crystal	system	functional	remark	result
clean (0001) facet of Ru	reaction SiMe3(NHSiMe3) → C6H18NSi2* + H* (by C-H scission; SiMe3(NHSiMe3) = hexamethyldisilazane), simulation cell cross-section 1.01 nm²	RPBE//r2SCAN+rVV10	not checked against measurements	reaction energy from the separated reactants to the adsorbed products, with the surface annealed 0.76 eV
clean (110) facet of Mo	reaction [O]* + Mo(CO)6 → [O]Mo(CO)5* + CO at a full inhibitor layer of pivalic acid (bound by tBuCOOH → C5H9O* + O* + ½ H2; 2.6 per nm²), simulation cell cross-section 1.54 nm²	r2SCAN+rVV10	not checked against measurements	energy of the adsorbed products relative to the separated reactants 0.50 eV; ΔE_r for non-interacting reactants going to non-interacting products 2.01 eV